hexagonal gallium mononitride (GaN) (P63mc), knocked-on gallium atom, WZ, 4 bonds to N, 192-atom cell, 0 K, knock-on ≈3° off [10-10], 59° from head-on with a bonded atom, impact parameter b = 0.6 Å to N 3.7 Å ahead, E_PKA = 51.4 eV, single run | r²SCAN molecular dynamics | time of maximum potential energy: 104.9 fs | distance between the recoiling atom and its original site at the time of maximum PE: 4.69 angstrom | Ga–Ga distance of closest approach in the simulation cell: 1.73 angstrom | minimum Ga–N distance reached in the cell: 1.44 angstrom | N–N distance of closest approach in the simulation cell: 1.30 angstrom
amorphous In-Ga-Zn-O (In:Ga:Zn = 1:1:2), O atom (bonded to 1 In, 1 Ga and 2 Zn; 3.86 Å from the defect) at interstitial H (charge -1; as a hydroxyl; nearest metals Ga at 2.3 Å, Ga at 2.4 Å, In at 2.8 Å, In at 2.8 Å and Zn at 2.9 Å) | LAK on r²SCAN geometries (remark: such values missed their lab check; a learned potential made the glass; it may ionize in a larger cell; metals trap two of the electrons, and in HSE06 such forms are almost never as stable as charge +1; includes a lasting rearrangement of the glass) | nuclear quadrupole coupling constant C_Q of ¹⁷O: 2.85 MHz
monoclinic hafnium(IV) oxide, Rh_Hf center, charge -2, spin 1/2, about C1 symmetry, nucleus: Hf with 7 O at 1.98 to 2.25 Å, 3.25 Å from the atom with the most spin | r²SCAN on HSE06 geometries | local spin population from Voronoi analysis: 0.001 electrons
transformation of CH3COOH + SiF(OSiH3)3 into SiF(OSiH3)2(OC(O)(CH3)) + SiH3(OH) with H2O as the solvent, undissociated solutes at 1 mol L⁻¹ in pure water, no explicit solvent molecules | PBE0-D3(BJ)/SMD//B3LYP-D4 (remark: checked against only a few measurements) | ΔG at 25 °C: 32.9 kJ mol⁻¹
diamond cubic Si (Fd-3m), Pt on Si's site next to Sn on Si's site, charge +1, spin 1/2, about Cs symmetry, nucleus: Sn with 3 Si at 2.55 to 2.56 Å and 1 Pt at 2.59 Å, part of the defect, 3.92 Å from the atom with the most spin | PBEsol on HSE06 geometries | local spin population from Voronoi analysis: 0.014 electrons
BBr3 + HN(CH3)2 → BBr2N(CH3)2 + HBr (gas-phase protonolysis) | ωB97X-D3(BJ) | d(B–N) of the new bond in the first product: 1.39 angstrom | B–N Mayer bond order in the first product (new bond): 1.54 | B Hirshfeld charge (first product): 0.12 e | length of the new hydrogen–bromine bond in the second reaction product: 1.42 angstrom | second-product Mayer bond order for the newly created H–Br bond: 0.99
GaSb (F-43m) with C on 3.12% of the Sb sites (5.5×10²⁰ cm⁻³), periodic array of neutral dopants, at the undoped r2SCAN+rVV10 lattice, no spin-orbit coupling | TASK on r²SCAN geometries (remark: not checked against measurements) | energy of the VBM above the Fermi level for the undoped host at the same hole concentration, assuming rigid bands: 0.272 eV | electronic density of states at E_F from the undoped band structure, held rigid with the same number of valence band holes: 3.2e+21 per eV per cm³
aluminium nitride (AlN), (Ga_Al–Y_Al) defect complex, charge +1, spin 1/2, about C1 symmetry, nucleus: Al with 4 N at 1.85 to 1.91 Å, 1.91 Å from the atom with the most spin | DD-PBE0 on HSE06 geometries (remark: the isotropic part lacks core polarization) | a_iso(²⁷Al): -26.2 MHz | ²⁷Al dipolar hyperfine coupling b (A_∥ = a_iso + 2b): 0.74 MHz
bare θ-TaN(0001), ending in Ta, recoil ejection of N from the surface, outward normal impulse on the nitrogen atom, bound to the surface via 6 tantalum neighbors and recessed 1.47 Å from the highest atom, 0.89 nm² simulation cell at 0 K | r²SCAN (remark: not checked against measurements; r2SCAN probably overstates the slab's magnetism) | energy to remove a neutral N atom to infinity without relaxation: 9.27 eV
monoclinic zirconium(IV) oxide, Cr_Zr center, charge -2, spin 2, about C1 symmetry, nucleus: Zr with 7 O at 2.05 to 2.32 Å, 3.52 Å from the atom with the most spin | DD-PBE0 on HSE06 geometries (remark: hardly checked against measurements for such a metal; the isotropic part is numerically unsure by about 3 MHz; the isotropic part lacks core polarization) | ⁹¹Zr Fermi contact term A_iso: -0.78 MHz
amorphous Ga-Zn mixed oxide with a molar Ga-to-Zn ratio of 1:2, O atom (bonded to 1 Ga and 2 Zn; 3.56 Å from the defect) at interstitial H (charge -1; as H on metal; nearest metals Zn at 1.7 Å, Ga at 1.7 Å, Ga at 2.7 Å, Zn at 2.8 Å and Zn at 3.1 Å) | LAK on r²SCAN geometries (remark: such values missed their lab check; a learned potential made the glass; usually not the lowest form at this charge) | nuclear quadrupole coupling constant C_Q of ¹⁷O: 4.78 MHz
solid C4H14B2Cl6N2Si2 (SMILES C[Si](C)(Cl)[NH+]1[B-](Cl)(Cl)[NH+]([Si](C)(C)Cl)[B-]1(Cl)Cl), molecular lattice, primitive orthorhombic, sp. gr. Pbca, Z = 4 | r²SCAN+rVV10//rev-vdW-DF2 (remark: the same calculation in rev-vdW-DF2 missed its lab check on differences between like compounds; melting and decomposition are ignored) | log10 VP (Pa, 25 °C): -3.3 | log10 VP (Pa, 100 °C): 0.7 | log10 VP (Pa, 150 °C): 2.6 | log10 VP (Pa, 200 °C): 4.1 | T_sub(P_vap = 1 Torr): 408 K
the gas-phase addition MoOCl3 + HI → Mo(OH)Cl3I | r²SCAN-D4//ωB97X-D3(BJ) (remark: not checked against measurements) | heat of reaction ΔH at 298 K: -12.6 kJ mol⁻¹
α-cristobalite SiO2(101) with 4.9 single silanols per nm², C atom (in C6H17HfN2S; bonded to 2 H, N and C; one of 2 alike) of the adsorbed product of the step O-Hf(NEtMe)3* + H2S → O-Hf(NEtMe)2(SH)* + HNEtMe (earlier: Hf(NEtMe)4 binds at O-H and loses NEtMe as HNEtMe), coverage 0.61 per nm² | HSE06 ΔSCF on r²SCAN+rVV10 geometries (remark: not checked against measurements; the product may have lower forms) | carbon 1s core-electron binding energy shift (ΔCEBE) from C bonded to 2 H, N and C in gaseous tetrakis(ethylmethylamino)hafnium: -0.27 eV
gaseous PbCl4, name: lead tetrachloride | binary-encounter-Bethe (BEB) theory on Hartree-Fock orbitals with an ωB97M-V threshold (remark: this method missed its lab check; too low, as an outer core shell is left out) | maximum total electron ionization cross section σ_max: 15.3 Å²
gaseous Co(MeCp)(chd)⁺, doublet, cation of: (1,3-cyclohexadiene)(methylcyclopentadienyl)cobalt | ωB97X-D3(BJ) | zero-point energy correction: 6.542 eV
Al(CH3)2 adsorbed on Al/Sc-terminated Al3Sc(111) precovered with 2.5 acac per nm², 2.03 nm² cell, acac: acetylacetonate | optB88-vdW//rev-vdW-DF2 (remark: the same calculation in rev-vdW-DF2 missed its lab check on clean surfaces) | formation energy with Al(s), CH4(g) and H2(g) as reference states: -0.26 eV
Si-Si bond cleavage in SiF3-SiH2SiH3 (a cluster model of silicon) by HF2⁻ in aqueous solution, 3 additional explicit water molecules, 1 M etchant, associative mechanism | PBE0-D3(BJ)/SMD//B3LYP-D4 (remark: this method missed its lab check; the change with temperature is unreliable) | log10 of the Eyring rate constant per bond (s⁻¹) at 80 °C and 1 M etchant: 3.8
amorphous Al2O3 on amorphous In3GaZn2O8, Zn atom (bonded to 3 O at 1.99 to 2.12 Å and 1 Zn at 2.48 Å; 2.0 Å from the defect's centre; 7.3 Å into the amorphous In3GaZn2O8 from the other interface) at an O vacancy (charge 0; 6.8 Å into the amorphous In3GaZn2O8 from the interface) in a stack | HSE06 (remark: one small model of the interface; includes a wider rearrangement of the stack; atoms move off their sites) | net charge on Zn from ground-state IAO population analysis: 1.15 e
cubic boron nitride (BN) (F-43m), (Be_B–H_i) defect complex, charge 0, Cs symmetry, local vibrational mode: the highest of 2, mainly a stretch of N-H | r²SCAN | fractional contribution of the defect's hydrogen atom to the kinetic energy of the mode: 0.94 | mode kinetic energy fraction on N at 1.02 Å from the defect's H: 0.06 | tilt of the defect H atom's oscillation direction away from ⟨110⟩: 16 degrees
cubic hafnium(IV) carbide (HfC) (Fm-3m), sheared along [110] on (001), cell otherwise free to relax | r²SCAN | true shear stress at a shear strain of 1.4%: 2.63 GPa | true shear stress at a shear strain of 3.5%: 6.55 GPa | true shear stress at a shear strain of 7%: 12.9 GPa | true shear stress at a shear strain of 10.5%: 18.8 GPa | true shear stress at a shear strain of 14%: 24.0 GPa | true shear stress at a shear strain of 17.5%: 28.3 GPa
zinc-blende GaAs (F-43m), Si on As's site next to a vacancy of Ga, charge -1, spin 1/2, about Cs symmetry, nucleus: Ga with 4 As at 2.45 to 2.47 Å, 2.46 Å from the atom with the most spin, mean of 2 alike | DD-PBE0 on HSE06 geometries (remark: this charge is never the stable one; the isotropic part lacks core polarization) | Fermi contact term for ⁶⁹Ga: -29.8 MHz | Ga-69 dipolar hyperfine constant A_dip (A∥ = A_iso + 2A_dip): 5.41 MHz
amorphous In-Ga oxide (In:Ga = 1:5), O atom (bonded to 3 Ga; 3.12 Å from the defect) at an O vacancy (charge 0; the missing O was bonded to 3 Ga; nearest metals Ga at 1.5 Å, Ga at 1.6 Å, Ga at 2.3 Å, In at 3.5 Å and Ga at 3.7 Å) | r²SCAN (remark: not checked against measurements; a learned potential made the glass; with the core hole its sign may differ) | O 1s binding energy shift in the initial-state approximation, relative to the O mean in the pristine film: 0.19 eV | initial-state chemical shift of the O 1s XPS binding energy from the same atom's defect-free value: -0.44 eV
a CuInP2S6-type monolayer of CuYP2Se6, in a form with the mobile ion in the middle plane, moved towards the phosphorus, on the polar form's lattice | r²SCAN (remark: not checked against measurements) | relative energy with respect to the polar structure: 53.83 meV per 10-atom cell
zinc monoxide (ZnO), (Cu_Zn–Mg_Zn) defect complex, charge +1, spin 1, about C1 symmetry, nucleus: Zn with 4 O at 1.95 to 2.04 Å, 3.29 Å from the atom with the most spin | HSE06 (remark: the isotropic part lacks core polarization) | zinc-67 hyperfine interaction along the principal axis of weakest coupling: -3.06 MHz | ⁶⁷Zn principal hyperfine coupling constant (intermediate in magnitude): -3.60 MHz | ⁶⁷Zn HFC tensor eigenvalue of greatest magnitude: -4.63 MHz
conversion of gaseous Mo(C6H6)2 + 3 N2H4 into solid Mo and gaseous C6H6 + 6 HCN + 6 H2 | RPBE//rev-vdW-DF2 (remark: this method missed its lab check, putting depositions too far uphill) | ΔE_rxn (electronic): 4.34 eV | Gibbs free energy of reaction at 200 °C and 1 bar partial pressure of each gas: -3.62 eV | Gibbs free energy of reaction at 300 °C and 1 bar partial pressure of each gas: -4.92 eV | Gibbs free energy of reaction at 400 °C and 1 bar partial pressure of each gas: -6.24 eV
the reaction CH3CCH2* → CH2CCH2* + H* on Al-terminated NiAl(100) | rev-vdW-DF2 (remark: this method missed its lab check) | energy barrier for the surface reaction from the adsorbed initial state: 0.96 eV
amorphous In-Ga-Zn-O (In:Ga:Zn = 1:2:1), Ga atom (with a share of the trapped electrons; neighbours O at 1.87, 1.90 and 1.98 Å; nearest metal In at 2.66 Å; 1.6 Å from the defect) at an O vacancy (charge 0; the missing O was bonded to 1 In and 2 Ga; nearest metals Ga at 1.6 Å, In at 1.9 Å, Ga at 2.4 Å, Zn at 2.8 Å and In at 3.6 Å) | HSE06 on r²SCAN geometries (remark: such values missed their lab check; a learned potential made the glass) | C_Q(⁷¹Ga): 22.4 MHz | quadrupolar asymmetry parameter η_Q: 0.73
β-Ga2O3 (C2/m), Fe on Ga's site next to interstitial H, in its lowest form at each charge | HSE06 (remark: the pair may not be bound; not checked against measurements) | relaxation volume ΔV_rel of the +2 charge state, Fermi energy at the valence band edge: 2.5 Å3 | charge-state +2 relaxation volume, Fermi level pinned to the conduction band edge: 17.4 Å3
parallel bilayer of H-WTe2 on ZrS2 midway between AbC AbA and AbC BcB stacking, site letters run upward, cations lowercase and anions uppercase, layers constrained to equal in-plane lattice constants | rev-vdW-DF2 (remark: not checked against measurements; rough, as the gap is nearly or fully closed) | ΔV (top vacuum − bottom vacuum): 607.1 mV
amorphous In-Ga-Zn-O (In:Ga:Zn = 3:2:1), O atom (bonded to 2 In and 1 Ga; to 3 In and 1 Ga without the defect; 3.83 Å from the defect) at an O vacancy holding one H (charge -1; as H on metal; the missing O was bonded to 2 In and 2 Ga; nearest metals Ga at 1.6 Å, Ga at 1.7 Å, In at 2.5 Å, In at 2.9 Å and In at 3.5 Å) | HSE06 on r²SCAN geometries (remark: such values missed their lab check; a learned potential made the glass; metals trap two of the electrons, and in HSE06 such forms are almost never as stable as charge +1; includes a lasting rearrangement of the glass) | nuclear quadrupole coupling constant C_Q of ¹⁷O: 5.32 MHz
CaMgSi2O6 in non-crystalline form, reaction Si-O + NH3 → Si-NH2 + H-O of one molecule with one Si-O bond, at one 1.6 Å bond picked as typical, with the attacked Si bonded to 4 O, and the leaving O to 1 Si, 1 Mg and 1 Ca at angles of 118° and 144° to the bond | r²SCAN+rVV10 (remark: this method missed its lab check on reaction energies; a learned potential made the glass; other bonds change too; the search is unsure in glasses with a metal) | Gibbs energy of reaction Δ_rG (25 °C, all partial pressures 1 bar): 1.46 eV | Gibbs energy of reaction Δ_rG (400 °C, all partial pressures 1 bar): 2.11 eV | Gibbs energy of reaction Δ_rG (900 °C, all partial pressures 1 bar): 2.94 eV